ZrTiN2O (Cc), -3% biaxial strain in the (001) plane, other dimensions held | LDA | electron effective mass m*: 1.01 mₑ
ordered Ge1.5Si1.5N4 (No. 174) | PBEsol | electron effective mass m*: 0.36 mₑ
zinc-blende ZnS (F-43m), +1.6% biaxial strain in the (001) plane | GLLB-SC | electron effective mass m*: 0.20 mₑ [experiment: unstrained ZnS (cubic, F-43m): electron mass 0.34 m_e]
ZrSiC2 (No. 186) | PBE | electron effective mass m*: 0.47 mₑ
karrooite (MgTi2O5) (No. 63), +1% biaxial strain in the (100) plane | PBEsol (remark: doubtful) | electron effective mass m*: 1.83 mₑ
Zn3SeTe2 (I-4m2) | LDA | electron effective mass m*: 0.07 mₑ
Na2Si2O5 (No. 37), -0.5% biaxial strain in the (001) plane | PBE | electron effective mass m*: 0.51 mₑ
ordered MoS1.5Se0.5 (No. 156) | GFN1-xTB (tight binding) (remark: doubtful: it relaxed to a cell whose proportions differ from the given one's by over 8%) | electron effective mass m*: 0.80 mₑ
Sc2HfSiO7 (No. 8) | PBEsol | electron effective mass m*: 2.22 mₑ
LaBiAl2O6 (I-42m), +0.75% uniaxial strain along [100] | r2SCAN | electron effective mass m*: 0.31 mₑ
Rb2TaNbO6 (No. 25), at 5 GPa | PBEsol | electron effective mass m*: 0.43 mₑ
ordered WS0.75Se1.25 (No. 8), -1.5% biaxial strain in the (100) plane | LDA (remark: doubtful) | electron effective mass m*: 0.43 mₑ
In4YSc3N8 (No. 156) | r2SCAN | electron effective mass m*: 0.22 mₑ
GeF2 (P212121) | PBE | electron effective mass m*: 0.96 mₑ
WSSe (No. 187), +2% biaxial strain in the (0001) plane, other dimensions held | GFN1-xTB (tight binding) | electron effective mass m*: 0.54 mₑ
ordered Sn0.25Ge0.75Se (No. 2) | rev-vdW-DF2 | electron effective mass m*: 0.22 mₑ